Simulation summary

| Formula | Space group | Case | Method | Remark | Result |
|---|---|---|---|---|---|
| Hf2ZrSe6 | R-3 | - | HSE06+D3 | - | computed lowest direct band-gap energy E_dir 1.868 eV |
| triclinic C2F6Hg2O6S2 | P-1 | at a pressure of 6 GPa | SevenNet-0+D3(BJ) (machine-learned potential) | without LO-TO splitting | highest Γ-point phonon frequency 1176 cm-1 |
| rhombohedral ScRh4Ga3 | R-3m | - | HSE | - | elastic constant C33 337.0 GPa; elastic constant C44 88.22 GPa; ν (Hill average) 0.303; isotropic aggregate V_P 5.673 km/s; v_t (polycrystal) 3.016 km/s; elastic Debye temperature θ_D 415.4 K |
| ZrNbO4 | R-3m | +2% uniaxial strain along [0001], other dimensions held | PET-MAD-S 1.6 (machine-learned potential) | - | elastic strain energy 4.886 meV per atom; uniaxial stress σ (positive in tension) 7.143 GPa |
| trigonal Pt2PdCo3 | P3m1 | - | HSE12 | - | magnetization M 1.29 Bohr magnetons per atom |
| KClF6 | R-3m | +1.6% biaxial strain in the (11-20) plane, other dimensions held | HSE | - | mean nearest-neighbour distance 1.938 Å; shortest K–neighbor distance in the first coordination shell 3.103 Å; longest K–X distance (X = first-shell neighbor) 3.139 Å |
| hexagonal Mo2Cu3Ni3 | P-6m2 | - | r²SCAN | - | V/N 12.1 A^3/atom |
| rhombohedral K3Ag3As2 | R-3m | - | PBE0@PBE | - | computed bandgap 2.45 eV |
| tetragonal Nb2Ni | I4/mcm | - | DFT-LDA | - | electronic density of states near the Fermi level (within about 0.2 eV) 1.218 states/eV per atom |
| orthorhombic WMoIrCu | Pmm2 | - | GGA-PBEsol | - | electronic density of states near the Fermi level (within about 0.2 eV) 0.673 states/eV per atom; average band velocity magnitude at E_F 4.091 10⁵ m/s |
| Ca2MgPd4Ga3 | P-4m2 | - | rMS-RPBEl | doubtful: it includes the strain energy of another functional's geometry | heat of formation -0.73 eV per atom |
| monoclinic Sr2Pd2TeSeO12 | C2 | - | HSE | - | computed lowest direct band-gap energy E_dir 3.496 eV; direction-averaged hole mass m_h (harmonic mean) 2.775 mₑ |
| monoclinic Ca3RhCu | P21/m | - | MACE-MPA-0 (machine-learned potential) | - | V/N 25.3 A^3/atom |
| tetragonal ZrTi7Au2Ag2 | I4mm | +0.75% (001) biaxial strain | SevenNet-l3i5 (machine-learned potential) | - | elastic strain energy 0.255 meV per atom; ⟨σ_∥⟩ (tension positive) 0.300 GPa |
| NaMoGa2F6 | Fm-3m | - | HSE | - | largest atomic spin magnetic moment 2.590 μ_B |
| rhombohedral Al6BP7 | R3m | - | HSE | doubtful: it includes the strain energy of another functional's geometry | heat of formation -0.56 eV per atom |
| trigonal TiMoTaC3 | P3m1 | at a pressure of 12 GPa | MS2 | - | electronic density of states near the Fermi level (within about 0.2 eV) 0.377 states/eV per atom |
| NbCo2B4 | Immm | - | r²SCAN | - | heat of formation -0.49 eV per atom |
| hexagonal Hf4NiGaN2 | P-6m2 | - | PET-OMat-S (machine-learned potential) | - | heat of formation -1.08 eV per atom |
| tetragonal ordered PbS0.25Te0.75 | P4/mmm | under uniaxial strain of -1% in the [001] direction | PET-OMat-S (machine-learned potential) | - | elastic strain energy 1.012 meV per atom; uniaxial stress σ (positive in tension) -0.990 GPa |
| monoclinic YTiTa2O8 | P2 | - | SevenNet-0 (machine-learned potential) | - | VRH shear modulus G 49.02 GPa; Hill Young's modulus E_H 132.9 GPa; ν (Hill average) 0.356; isotropic aggregate V_P 5.592 km/s; v_t (polycrystal) 2.646 km/s; elastic Debye temperature θ_D 383.1 K |
| rhombohedral Cr2Ir2C | R-3m | - | r²SCAN | - | V/N 11.4 A^3/atom |
| rhombohedral Mn3Fe2Ni2 | R3m | - | SevenNet-l3i5 (machine-learned potential) | - | V/N 10.5 A^3/atom |
| cubic ScIrCoGe | F-43m | at a pressure of 20 GPa | WC | - | electronic density of states near the Fermi level (within about 0.2 eV) 0.327 states/eV per atom; average band velocity magnitude at E_F 4.236 10⁵ m/s; spin polarization around the Fermi energy 79.14 %; largest atomic spin magnetic moment 0.889 μ_B |